| Crystal | System | Theory | Remark | Initial-state Ga 1s binding-energy shift (relative to its element's mean in the defect-free film) [eV] | Initial-state Ga 1s binding-energy shift (relative to the same atom without the defect) [eV] |
|---|---|---|---|---|---|
| a-InGaZnO₄ (low density, 4.75 g/cc) | Ga atom (bonded to 4 O; 3.63 Å from the defect) at an O vacancy holding one H (charge +1; as H on metal; the missing O was bonded to 1 In, 1 Ga and 2 Zn; nearest metals Zn at 1.7 Å, Zn at 1.9 Å, Ga at 2.2 Å, In at 2.5 Å and Zn at 3.1 Å) | DFT (r2SCAN) | not checked against measurements; a learned potential made the glass; without the cell's charged background, about 0.2 eV higher per unit of positive charge; with the core hole its sign may differ | 0.07 | 0.01 |